DFT results

cubic Fr<sub>2</sub>LiInCl<sub>6</sub> in Fm-3m, neutral missing lithium atom, 40-atom cell
functional: PBEsol
remark: doubtful: the moment doesn't fit the electron count, so bands are partly filled on this k-mesh
total magnetic moment per cell: 0.892 Bohr magnetons
maximum atom-resolved spin moment: 0.048 Bohr magnetons

lithium niobate-type ZnGeO<sub>3</sub>, iron dopant on a zinc site, 1 in 8
functional: r²SCAN+rVV10
remark: doubtful: the run may have ended in a false, metastable or unconverged electronic or spin state
total magnetic moment per cell: 4.074 Bohr magnetons

trigonal CaH<sub>12</sub>O<sub>6</sub>Cl<sub>2</sub> in P321, neutral missing chlorine atom, 42-atom cell
functional: BEEF-vdW
total magnetic moment per cell: 0.926 Bohr magnetons
maximum atom-resolved spin moment: 0.024 Bohr magnetons

tetragonal Hf<sub>2</sub>ZrTiO<sub>8</sub> in P-42m, niobium dopant on a titanium site, 1 in 4
functional: PBEsol+U
total magnetic moment per cell: 1 Bohr magnetons
maximum atom-resolved spin moment: 0.730 Bohr magnetons